First-principles data

Task: estimate the ωB97X-D3(BJ) result for gaseous InH2(OMe)⁻ (doublet, anion of: dihydrido(methoxo)indium).
Answer: Hirshfeld α − β electron population of the CH3O fragment 0.07

Task: estimate the r²SCAN with half a core hole result for an O atom (neighbours Zn at 1.89 Å (which has 4 O), In at 2.22 Å (6 O), In at 2.23 Å (6 O), In at 2.27 Å (6 O)) in InGaZnO4 in the amorphous phase (non-defective cell, melt-quench realization 8, spectrum broadened by 1 eV, photon energies calibrated using the experimental ZnO peak) (remark: such values missed their lab check; a learned potential made the glass).
Answer: leading-edge position of the O K-edge XAS at σ_abs = 0.25 Mb 531.94 eV, E_centroid (O K-edge XAS, 528–548 eV) 538.28 eV, O K-edge XAS peak position (1st of 4 peaks) 534.2 eV, O K-edge absorption peak energy (2nd of 4 peaks) 537.9 eV, photon energy at the 3rd of 4 O K-edge absorption maxima 540.8 eV and oxygen K-edge absorption peak energy (4th of 4 peaks) 545.3 eV